DFT results

GaAlF4 (P4/mmm) by r²SCAN+rVV10 => ρ 3.63 g/cm³, E$_{hull}$ (compound itself excluded from the hull) 181 meV/atom, cohesive energy per atom 4.80 eV per atom
CaSbO$_{2}$I (P2$_{1}$/m) by r²SCAN+rVV10 => ρ 4.89 g/cm³, cohesive energy per atom 4.47 eV per atom
yttrium nickel arsenide (YNiAs) (P$\bar{6}$m2) by DFT (r2SCAN) => ρ 6.75 g/cm³, E$_{hull}$ (compound itself excluded from the hull) 44 meV/atom, cohesive energy per atom 5.05 eV per atom, density of states at the Fermi level 0.48 per eV per atom
CsHIF7 (P-1) by DFT (r2SCAN) => ρ 3.94 g/cm³, cohesive energy per atom 3.06 eV per atom
ordered Hf$_{0.25}$Zr$_{0.75}$ (P$\bar{6}$m2), treated as non-magnetic by DFT (r2SCAN) => ρ 8.05 g/cm³, density of states at the Fermi level 1.384 per eV per atom
chalcopyrite magnesium silicon arsenide by DFT (r2SCAN) => ρ 3.59 g/cm³
K2PdI2Br4 (C2/m) by r²SCAN+rVV10 => ρ 4.29 g/cm³, E$_{hull}$ (compound itself excluded from the hull) 31 meV/atom, cohesive energy per atom 2.69 eV per atom
thallium barium vanadium oxide (Tl$_{4}$BaV$_{2}$O$_{8}$) (I422) by DFT (r2SCAN) => ρ 6.60 g/cm³, E$_{hull}$ (compound itself excluded from the hull) 165 meV/atom, cohesive energy per atom 4.77 eV per atom